DFT results

Crystal & Space group & Theory & Mean distance from Al to its nearest neighbour [Å] \\
\hline
monoclinic Al$_{2}$B$_{4}$N$_{3}$P$_{3}$ & Cm, No. 8 & PBEsol & 1.835 \\